TiZrBa₂O₆ (#225); SCAN (remark: doubtful: it includes the strain energy of another functional's geometry); formation energy from the elements: -3.60 eV atom⁻¹
BiNi₂Lu₅ (#140); PBE; volume per atom: 23.5 Å3/atom
wurtzite InAs; PW91 (remark: doubtful); C44: 19.92 GPa; Poisson's ratio (Voigt–Reuss–Hill average): 0.295; estimated Vickers hardness (empirical correlation): 3.504 GPa; polycrystalline longitudinal elastic wave velocity v_l: 3.873 km s⁻¹; transverse wave speed c_T in a polycrystalline solid: 2.088 km s⁻¹; Debye temperature (elastic): 224.3 K [lab value: InAs (F-43m): Poisson's ratio = 0.3, Knoop hardness = 381 kgf/mm² (300 K), longitudinal speed of sound = 4.2 km/s, transverse speed of sound = 2.35 km/s; InAs (sphalerite, F-43m): Debye temperature = 249 K (0 K)]
NbGe2 (Pnma); PBE; calculated density: 7.639 g/cm3; average nearest-neighbor distance: 2.658 Å; a-axis length: 6.523 Å; lattice parameter b: 3.518 Å; c-axis length: 9.025 Å; avg. NN distance at the Nb site (9 neighbors): 2.768 Å [lab value: NbGe2 (CrSi2 type, P6222): density = 8.295 g/cm³ (X-ray density)]
WNbS₃Te (#25), under uniaxial strain of +1.6% in the [001] direction; PBE+D3(BJ); strain energy: 1.505 meV/atom; tension-positive uniaxial stress: 1.230 GPa
PtCu₃ (#225); PBE; near-Fermi-level density of states (DOS, window half-width ≈ 0.2 eV): 0.325 states/eV per atom; mean Fermi velocity ⟨v_F⟩: 7.559 10⁵ m/s; direction-averaged Drude plasma frequency: 6.398 eV; product of resistivity and electron mean free path, averaged over directions: 9.326 10⁻¹⁶ Ω m²
anti-NiAs-type NbN, initially P63/mmc; PBEsol; N(E_F): 0.202 states/eV per atom; mean Fermi velocity ⟨v_F⟩: 4.583 10⁵ m/s
NbWCN (Pmma); PBEsol; formation energy from the elements: -0.55 eV atom⁻¹
Co₄GeSi₃ (#146), P = 4 GPa; GFN1-xTB (tight binding) (remark: without LO-TO splitting); highest phonon wavenumber at q = 0 (without LO–TO splitting): 431 cm-1
TiSi (Cmmm); PBEsol (remark: without LO-TO splitting); highest phonon wavenumber at q = 0 (without LO–TO splitting): 365 cm-1
CdZnTe2 (P-4m2), +2.4% biaxial strain in the (110) plane; PET-OMat-S (machine-learned potential); volume per atom: 33.4 Å3/atom
SnGeSiSe₆ (#9); SCAN; calculated energy band gap: 1.50 eV